Simulation summary

DFT (PBEsol) predicts that WCo [P4/mmm, #123] has a resistivity–mean free path product in the basal plane of 7.185 10⁻¹⁶ Ω m² and a c-axis resistivity scaling figure of merit (ρ_0λ) of 8.878 10⁻¹⁶ Ω m².
DFT (PBEsol) predicts that Co2AgAl3 [P4/mmm, #123] has a resistivity–mean free path product in the basal plane of 12.82 10⁻¹⁶ Ω m², a c-axis resistivity scaling figure of merit (ρ_0λ) of 11.47 10⁻¹⁶ Ω m², a Poisson's ratio (Voigt–Reuss–Hill average) of 0.305, a longitudinal acoustic velocity (polycrystalline average) of 6.033 km/s, an aggregate shear-wave velocity V_S of 3.197 km/s and a Θ_D (elastic) of 454.7 K.
DFT (PBEsol) predicts that TaInS2 [P-6m2, #187] (+2.4% uniaxial strain parallel to [0001]) has a resistivity–mean free path product in the basal plane of 18.61 10⁻¹⁶ Ω m², a c-axis resistivity scaling figure of merit (ρ_0λ) of 32.57 10⁻¹⁶ Ω m² and a uniaxial stress σ (positive in tension) of 2.959 GPa.
DFT (PBEsol) predicts that TaAl [P4/nmm, #129] has a resistivity–mean free path product in the basal plane of 9.501 10⁻¹⁶ Ω m² and a c-axis resistivity scaling figure of merit (ρ_0λ) of 11.97 10⁻¹⁶ Ω m².
DFT (r2SCAN) gives W2RuAl [I4/mmm, #139] a resistivity–mean free path product in the basal plane of 7.840 10⁻¹⁶ Ω m² and a c-axis resistivity scaling figure of merit (ρ_0λ) of 12.22 10⁻¹⁶ Ω m².
DFT (PBEsol) gives CaNiCuSi2 [I-4m2, #119] a resistivity–mean free path product in the basal plane of 10.13 10⁻¹⁶ Ω m², a c-axis resistivity scaling figure of merit (ρ_0λ) of 9.759 10⁻¹⁶ Ω m², a Poisson's ratio (Voigt–Reuss–Hill average) of 0.277, a longitudinal acoustic velocity (polycrystalline average) of 6.321 km/s, an aggregate shear-wave velocity V_S of 3.513 km/s and a Θ_D (elastic) of 469.1 K.
DFT (r2SCAN) gives CaRuAl2 [P4/mmm, #123] a resistivity–mean free path product in the basal plane of 16.62 10⁻¹⁶ Ω m² and a c-axis resistivity scaling figure of merit (ρ_0λ) of 22.74 10⁻¹⁶ Ω m².
DFT (PBEsol) predicts that MoRh [P4/mmm] has a resistivity–mean free path product in the basal plane of 6.780 10⁻¹⁶ Ω m² and a c-axis resistivity scaling figure of merit (ρ_0λ) of 7.598 10⁻¹⁶ Ω m².
DFT (r2SCAN) predicts that LaScZn2 [P4/mmm, #123] has a resistivity–mean free path product in the basal plane of 10.03 10⁻¹⁶ Ω m² and a c-axis resistivity scaling figure of merit (ρ_0λ) of 22.85 10⁻¹⁶ Ω m².
DFT (r2SCAN) gives Mo2CuAl [P4/mmm, #123] a resistivity–mean free path product in the basal plane of 8.293 10⁻¹⁶ Ω m² and a c-axis resistivity scaling figure of merit (ρ_0λ) of 13.29 10⁻¹⁶ Ω m².
DFT (r2SCAN) predicts that HfTiMoZn [P4mm, #99] has a resistivity–mean free path product in the basal plane of 8.468 10⁻¹⁶ Ω m² and a c-axis resistivity scaling figure of merit (ρ_0λ) of 15.13 10⁻¹⁶ Ω m².
DFT (r2SCAN) predicts that Ti2RuCu [P4/mmm, #123] has a resistivity–mean free path product in the basal plane of 10.03 10⁻¹⁶ Ω m² and a c-axis resistivity scaling figure of merit (ρ_0λ) of 8.149 10⁻¹⁶ Ω m².
DFT (r2SCAN) gives MgTa2Zr [P4mm, #99] (lattice parameters set to MgHf2Zr values) a resistivity–mean free path product in the basal plane of 10.40 10⁻¹⁶ Ω m² and a c-axis resistivity scaling figure of merit (ρ_0λ) of 34.85 10⁻¹⁶ Ω m².
DFT (PBEsol) predicts that SrRuSi3 [I4mm, #107] has a resistivity–mean free path product in the basal plane of 13.61 10⁻¹⁶ Ω m², a c-axis resistivity scaling figure of merit (ρ_0λ) of 19.58 10⁻¹⁶ Ω m², a Poisson's ratio (Voigt–Reuss–Hill average) of 0.332, a longitudinal acoustic velocity (polycrystalline average) of 5.633 km/s, an aggregate shear-wave velocity V_S of 2.826 km/s and a Θ_D (elastic) of 361.5 K.
DFT (PBEsol) gives Ca2RuGa3 [R-3m, #166] a resistivity–mean free path product in the basal plane of 13.23 10⁻¹⁶ Ω m², a c-axis resistivity scaling figure of merit (ρ_0λ) of 16.40 10⁻¹⁶ Ω m², a Poisson's ratio (Voigt–Reuss–Hill average) of 0.243, a longitudinal acoustic velocity (polycrystalline average) of 5.139 km/s, an aggregate shear-wave velocity V_S of 2.994 km/s and a Θ_D (elastic) of 374.0 K.
DFT (LDA) gives In [I4/mmm, #139] (-2% uniaxial strain parallel to [001]) a resistivity–mean free path product in the basal plane of 7.256 10⁻¹⁶ Ω m² and a c-axis resistivity scaling figure of merit (ρ_0λ) of 7.003 10⁻¹⁶ Ω m².
DFT (PBEsol) gives BaAuInGe2 [I4mm, #107] a resistivity–mean free path product in the basal plane of 13.88 10⁻¹⁶ Ω m², a c-axis resistivity scaling figure of merit (ρ_0λ) of 25.35 10⁻¹⁶ Ω m², a Poisson's ratio (Voigt–Reuss–Hill average) of 0.312, a longitudinal acoustic velocity (polycrystalline average) of 3.544 km/s, an aggregate shear-wave velocity V_S of 1.851 km/s and a Θ_D (elastic) of 214.0 K.
DFT (PBEsol) predicts that Ir (-2.25% uniaxial strain parallel to [111]) has a resistivity–mean free path product in the basal plane of 3.592 10⁻¹⁶ Ω m², a c-axis resistivity scaling figure of merit (ρ_0λ) of 3.824 10⁻¹⁶ Ω m², a strain energy E_s of 15.34 meV per atom and a uniaxial stress σ (positive in tension) of -15.97 GPa.
DFT (PBEsol) predicts that LaIrSb [P63/mmc] has a resistivity–mean free path product in the basal plane of 16.66 10⁻¹⁶ Ω m², a c-axis resistivity scaling figure of merit (ρ_0λ) of 8.429 10⁻¹⁶ Ω m² and a Poisson's ratio (Voigt–Reuss–Hill average) of 0.416.
DFT (PBEsol) predicts that ZrNiCuSi2 [I-4m2, #119] has a resistivity–mean free path product in the basal plane of 17.09 10⁻¹⁶ Ω m², a c-axis resistivity scaling figure of merit (ρ_0λ) of 17.10 10⁻¹⁶ Ω m², a Poisson's ratio (Voigt–Reuss–Hill average) of 0.276, a longitudinal acoustic velocity (polycrystalline average) of 6.737 km/s, an aggregate shear-wave velocity V_S of 3.750 km/s and a Θ_D (elastic) of 519.8 K.
DFT (r2SCAN) gives Pd2CuAl [P4/mmm, #123] a resistivity–mean free path product in the basal plane of 21.82 10⁻¹⁶ Ω m² and a c-axis resistivity scaling figure of merit (ρ_0λ) of 12.39 10⁻¹⁶ Ω m².
DFT (PBEsol) gives Nb4VRu [P4/mmm, #123] a resistivity–mean free path product in the basal plane of 6.284 10⁻¹⁶ Ω m², a c-axis resistivity scaling figure of merit (ρ_0λ) of 12.17 10⁻¹⁶ Ω m², a Poisson's ratio (Voigt–Reuss–Hill average) of 0.383, a longitudinal acoustic velocity (polycrystalline average) of 5.572 km/s, an aggregate shear-wave velocity V_S of 2.424 km/s and a Θ_D (elastic) of 323.0 K.
DFT (PBEsol) predicts that W2Al [I4/mcm, #140] has a resistivity–mean free path product in the basal plane of 22.35 10⁻¹⁶ Ω m², a c-axis resistivity scaling figure of merit (ρ_0λ) of 8.555 10⁻¹⁶ Ω m², a Poisson's ratio (Voigt–Reuss–Hill average) of 0.301, a longitudinal acoustic velocity (polycrystalline average) of 5.216 km/s, an aggregate shear-wave velocity V_S of 2.783 km/s and a Θ_D (elastic) of 374.3 K.
DFT (PBEsol) gives NbZr2CN2 [I4mm, #107] a resistivity–mean free path product in the basal plane of 7.069 10⁻¹⁶ Ω m², a c-axis resistivity scaling figure of merit (ρ_0λ) of 19.76 10⁻¹⁶ Ω m², a Poisson's ratio (Voigt–Reuss–Hill average) of 0.245, a longitudinal acoustic velocity (polycrystalline average) of 8.157 km/s, an aggregate shear-wave velocity V_S of 4.742 km/s and a Θ_D (elastic) of 691.2 K.
DFT (PBEsol) gives ScTiPt2 [P4/mmm, #123] a resistivity–mean free path product in the basal plane of 6.439 10⁻¹⁶ Ω m² and a c-axis resistivity scaling figure of merit (ρ_0λ) of 18.00 10⁻¹⁶ Ω m².
DFT (PBEsol) predicts that MgWPt2 [P4/mmm] has a resistivity–mean free path product in the basal plane of 9.039 10⁻¹⁶ Ω m², a c-axis resistivity scaling figure of merit (ρ_0λ) of 11.58 10⁻¹⁶ Ω m², a Poisson's ratio (Voigt–Reuss–Hill average) of 0.266, a longitudinal acoustic velocity (polycrystalline average) of 4.571 km/s, an aggregate shear-wave velocity V_S of 2.583 km/s and a Θ_D (elastic) of 344.6 K.
DFT (PBEsol) gives SrCu3Zn2 [P6/mmm] a resistivity–mean free path product in the basal plane of 13.98 10⁻¹⁶ Ω m², a c-axis resistivity scaling figure of merit (ρ_0λ) of 7.057 10⁻¹⁶ Ω m², a Poisson's ratio (Voigt–Reuss–Hill average) of 0.318, a longitudinal acoustic velocity (polycrystalline average) of 4.344 km/s, an aggregate shear-wave velocity V_S of 2.243 km/s and a Θ_D (elastic) of 295.1 K.
DFT (r2SCAN) gives ScZr3 [P4/mmm, #123] (lattice parameters set to YZr3 values) a resistivity–mean free path product in the basal plane of 12.98 10⁻¹⁶ Ω m² and a c-axis resistivity scaling figure of merit (ρ_0λ) of 15.16 10⁻¹⁶ Ω m².
DFT (PBEsol) predicts that SrIrSi [P4/nmm, #129] has a resistivity–mean free path product in the basal plane of 22.20 10⁻¹⁶ Ω m², a c-axis resistivity scaling figure of merit (ρ_0λ) of 13.72 10⁻¹⁶ Ω m², a Poisson's ratio (Voigt–Reuss–Hill average) of 0.159, a longitudinal acoustic velocity (polycrystalline average) of 3.573 km/s, an aggregate shear-wave velocity V_S of 2.275 km/s and a Θ_D (elastic) of 261.4 K.
DFT (r2SCAN) predicts that AgAuIn2 [P-3m1] (on the lattice of PdAuIn2) has a resistivity–mean free path product in the basal plane of 8.508 10⁻¹⁶ Ω m².
r2SCAN+D3(BJ) predicts that TaPtAl [I4mm, #107] has a resistivity–mean free path product in the basal plane of 17.65 10⁻¹⁶ Ω m² and a c-axis resistivity scaling figure of merit (ρ_0λ) of 31.08 10⁻¹⁶ Ω m².
DFT (PBEsol) predicts that La2GaZn2Ge [P-6m2, #187] has a resistivity–mean free path product in the basal plane of 11.62 10⁻¹⁶ Ω m², a c-axis resistivity scaling figure of merit (ρ_0λ) of 30.19 10⁻¹⁶ Ω m², a Poisson's ratio (Voigt–Reuss–Hill average) of 0.257, a longitudinal acoustic velocity (polycrystalline average) of 4.311 km/s, an aggregate shear-wave velocity V_S of 2.467 km/s and a Θ_D (elastic) of 288.6 K.